{"compound": "C13H12O5", "space_group": "P21, no. 4", "method": "r2SCAN+rVV10", "ΔEf [eV atom⁻¹]": -0.3}